Calculated properties

Formula, Theory, Result
hexagonal Ti(10-10)/rhombohedral AgScO2(01-12), r2SCAN+rVV10, shortest interfacial contact distance 1.91 Å; interfacial dipole shift 0.724 eV
cubic SrS(100)/cubic ZnCr2O4(100), r2SCAN+rVV10, shortest interfacial contact distance 2.38 Å; interfacial dipole shift -1.43 eV
cubic Al(100)/cubic CrN(100), r2SCAN+rVV10, shortest interfacial contact distance 1.98 Å; interfacial dipole shift 0.401 eV
hexagonal Ti(0001)/rhombohedral B6P(0001), r2SCAN+rVV10, shortest interfacial contact distance 2.32 Å; interfacial dipole shift -0.225 eV
rhombohedral LaCuO3(01-12)/orthorhombic MoO3(100), r2SCAN+rVV10, shortest interfacial contact distance 2.53 Å; interfacial dipole shift -3.15 eV
W(110) [Im-3m]/monoclinic SrGa4O7(001), r2SCAN+rVV10, shortest interfacial contact distance 2.03 Å; interfacial dipole shift 1.32 eV
"hexagonal LaCu2(10-10)/cubic BaSnO3(110), lattice match 2", r2SCAN+rVV10, shortest interfacial contact distance 2.13 Å; interfacial dipole shift -1.69 eV
P63/mmc Ti(0001) on P63/mmc GaS(0001), r2SCAN+rVV10, shortest interfacial contact distance 2.30 Å; interfacial dipole shift -0.584 eV
Fm-3m Co2FeAl(100) on Cmcm Sr3Sn2O7(100), r2SCAN+rVV10, shortest interfacial contact distance 2.01 Å; interfacial dipole shift 2.84 eV
P63/mmc Re(0001) on P42/mnm TaO2(100), r2SCAN+rVV10, shortest interfacial contact distance 2.07 Å; contact potential difference Φ(Re) − Φ(TaO2) 0.510 eV
cubic Co(111)/cubic C(111), r2SCAN+rVV10, shortest interfacial contact distance 2.00 Å
cubic Au(111)/hexagonal CdSe(0001)A, r2SCAN+rVV10, shortest interfacial contact distance 2.49 Å; interfacial dipole shift -0.0699 eV
cubic HfN(100)/cubic MgO(100), r2SCAN+rVV10, shortest interfacial contact distance 2.36 Å; interfacial dipole shift 0.755 eV
rhombohedral MoB2(10-14)/hexagonal ZnS(10-10), r2SCAN+rVV10, shortest interfacial contact distance 1.92 Å; interfacial dipole shift -0.113 eV
cubic NbRh3(100)/rhombohedral GeTe(11-20), r2SCAN+rVV10, shortest interfacial contact distance 2.35 Å; interfacial dipole shift -0.0653 eV
cubic RuAl(110)/rhombohedral Ag3AsSe3(11-20), r2SCAN+rVV10, shortest interfacial contact distance 2.42 Å; interfacial dipole shift 0.0537 eV
Pm-3m ScPt3(100) on Fm-3m CaS(100), r2SCAN+rVV10, shortest interfacial contact distance 2.58 Å; interfacial dipole shift 1.29 eV
cubic Cu(110)/orthorhombic Sr2PdO3(001), r2SCAN+rVV10, shortest interfacial contact distance 1.94 Å; interfacial dipole shift 2.24 eV
"cubic Fe(110)/trigonal GeO2(01-11), lattice match 2", r2SCAN+rVV10, shortest interfacial contact distance 1.86 Å; interfacial dipole shift -1.06 eV
hexagonal ThIr5(11-21)/cubic BAs(110), r2SCAN+rVV10, shortest interfacial contact distance 1.92 Å; interfacial dipole shift -0.335 eV
cubic Ag(100)/tetragonal ZrO2(001), r2SCAN+rVV10, shortest interfacial contact distance 2.30 Å; interfacial dipole shift 0.119 eV
TiSi2(010) [Cmcm]/cubic BAs(110), r2SCAN+rVV10, shortest interfacial contact distance 2.17 Å; interfacial dipole shift -0.848 eV
P42/mnm IrO2(100) on F-43m ZnS(110), r2SCAN+rVV10, shortest interfacial contact distance 1.94 Å; interfacial dipole shift 0.758 eV
cubic ScPt3(100)/cubic SrO(100), r2SCAN+rVV10, shortest interfacial contact distance 2.11 Å; interfacial dipole shift 2.50 eV
"Fm-3m Pt(111) on P-3m1 La2O2S(0001), fit 3", r2SCAN+rVV10, shortest interfacial contact distance 2.09 Å; interfacial dipole shift 1.95 eV
hexagonal WN(0001)/orthorhombic YScO3(110), r2SCAN+rVV10, shortest interfacial contact distance 1.84 Å; interfacial dipole shift 3.34 eV
hexagonal Zr2InN(0001)/cubic KTaO3(100), r2SCAN+rVV10, shortest interfacial contact distance 2.07 Å; interfacial dipole shift 2.64 eV
cubic YRh2(100)/cubic MgS(100), r2SCAN+rVV10, shortest interfacial contact distance 2.41 Å; interfacial dipole shift 1.46 eV
Fd-3m C(100) on P-4m2 Si3Ge(110) [diamond structure (100)], r2SCAN+rVV10, shortest interfacial contact distance 1.85 Å
R-3c Ni3C(10-14) on P-4m2 AlGaAs2(112) [zincblende (110)], r2SCAN+rVV10, shortest interfacial contact distance 2.26 Å; interfacial dipole shift -0.274 eV
cubic VTc(100)/rhombohedral CuCrO2(1-102), r2SCAN+rVV10, shortest interfacial contact distance 1.89 Å; interfacial dipole shift 0.597 eV
cubic Pt(100)/cubic SrS(100), r2SCAN+rVV10, shortest interfacial contact distance 2.34 Å; interfacial dipole shift 2.56 eV